DFT results

wurtzite ZnO(0001), hydroxylated (5.6 bridging OH nm⁻²), after HF uptake of 0.9 nm⁻², cell area 1.08 nm² by r²SCAN+rVV10 (remark: a rebuilt layer, which a real surface needn't reach; the polar slab has an unscreened field) -> ⟨q_Bader⟩, added H, CN_O = 1 0.62 e, mean H-O bond length for added H bonded to 1 O 0.985 Å
fluorinated monoclinic ZrO2 (001) surface with 7.5 F in bridging sites per nm², after 1.9 HF per nm² adsorbed, cell area 1.07 nm² by r²SCAN+rVV10 -> ⟨q_Bader⟩, added F, CN_Zr = 1 -0.71 e, mean F-Zr bond length for added F bonded to 1 Zr 1.951 Å
HF-adsorbed α-quartz SiO2(0001) (1.4 molecules/nm², initially bare with Si–O–Si termination), cell area 1.44 nm² by r²SCAN+rVV10 (remark: a rebuilt layer, which a real surface needn't reach) -> ⟨q_Bader⟩, added F, CN_Si = 1 -0.86 e, mean F-Si bond length for added F bonded to 1 Si 1.566 Å
hydroxylated bixbyite In2O3(111), with 3.4 bridging OH per nm², after replacing 0.6 OH per nm² by F, cell area 1.78 nm² by r²SCAN+rVV10 -> ⟨q_Bader⟩, added F, CN_In = 2 -0.80 e, mean F-In bond length for added F bonded to 2 In 2.254 Å
hydroxylated monoclinic HfO2 (001) surface with 7.6 bridging OH/nm², after uptake of 0.9 HF/nm², cell area 1.05 nm² by r²SCAN+rVV10 -> ⟨q_Bader⟩, added H, CN_O = 1 0.60 e, mean H-O bond length for added H bonded to 1 O 0.964 Å
TiN(100) slab, initially bare, with Br surface coverage of 5.6 atoms per square nanometre, cell area 0.71 nm² by r²SCAN+rVV10 -> ⟨q_Bader⟩, added Br, CN_Ti = 1 -0.52 e, mean Br-Ti bond length for added Br bonded to 1 Ti 2.399 Å
NiAl(110) slab, initially bare, with Br surface coverage of 4.3 atoms per square nanometre, cell area 0.92 nm² by r²SCAN+rVV10 -> mean Bader charge (added Br bonded to 1 Al and 2 Ni) -0.61 e, mean Br-Ni bond length (added Br bonded to 1 Al and 2 Ni) 2.551 Å, mean Br-Al bond length (added Br bonded to 1 Al and 2 Ni) 2.510 Å